First-principles data

1. nickel tellurite (#62): r²SCAN+U+rVV10 density 6.74 g/cm³, energy above competing phases 25 meV/atom
2. BiAsS3 (#62): r2SCAN meta-GGA electronic permittivity by r2SCAN 10.69
3. (310) Hf3Ge surface (#86): r2SCAN meta-GGA work function 3.6 eV
4. yttrium pyrogermanate (#96): G0W0 from r²SCAN, before the exciton calculated band gap by G0W0, before the exciton 6.70 eV
5. Ag2MgGeO4 (I-4), interstitial Cu: r²SCAN, against HSE06's band edges defect's deepest level, from the nearer band edge 0.61 eV
6. La5Pb2As (#55): r²SCAN+rVV10 magnetic moment 0.0 μB per atom
7. Li3Rh2In3 (#160): r²SCAN, with faces that PET-OMat relaxed and DFT didn't formation energy of a 5 nm particle, from slabs that a learned potential alone relaxed -0.358 eV per atom
8. DyPt2In (#194): r2SCAN meta-GGA formation energy -1.1 eV per atom
9. Sr8Ta15PO48 (#1): r²SCANh calculated band gap with spin-orbit coupling 4.36 eV, density 7.56 g/cm³, energy above competing phases 45 meV/atom
10. TeSe4 (#9): HSE06 hybrid DFT calculated band gap 1.2 eV; vs observed: TeSe4 (amorphous): optical gap 1.48 eV (film, 298 K, Tauc plot)
11. (100) Nb3Ni surface (#223): RPBE adsorption energy of CO by RPBE -2.27 eV
12. PbZrO4 (#65): r²SCAN's harmonic phonons zero-point shift of the gap at a fixed lattice, with r2SCAN's phonons -285 meV, shift of the gap at 300 K at a fixed lattice, with r2SCAN's phonons -327 meV